tetragonal Zn3Se2Te (I-4m2), (100) surface, 8.2 Å slab / HSE06 / IP: 5.91 eV
trigonal PbCoO6At (P312), (11-20) surface, 7.8 Å slab / SOGGA / IP: 5.78 eV
orthorhombic Pd2S3 (Pmmn), two-dimensional (2D) nanosheet, 1-layer-thick film / vdW-DF-cx / IP: 4.82 eV
rhombohedral TaSe2H (R3m), two-dimensional (2D) nanosheet, 2 ML / HSE06+D3 / IP: 6.20 eV
TlYGeBr6, (11-20) thin film, ca. 14 Å thick, in the ordered crystal's own setting, outermost Br sites occupied by Cl / r²SCAN / IP: 6.67 eV
tetragonal Hg2Cd2MgS5 (I-4m2), (100) surface, 8.3 Å slab / r2SCAN+D4 / IP: 6.09 eV
YFBr2 (Immm), sheet, 2 layers / r²SCAN / IP: 7.79 eV
rhombohedral SnInBr3 (R3c), (11-20) surface, 15.9 Å slab / r²SCAN / IP: 5.71 eV
antifluorite Mg2C, (111) surface, 18.8 Å slab / LDA / IP: 2.85 eV
tetragonal Ga2PBi (I-42d), (110) surface, 8.3 Å slab / HISS / IP: 5.13 eV
Hf2ZrTiSe8 (P2), sheet, 1 layer / SOGGA / IP: 5.35 eV
orthorhombic ZnCd2Se3 (Cmc21), (110) surface, 8.2 Å slab / r²SCAN / IP: 6.09 eV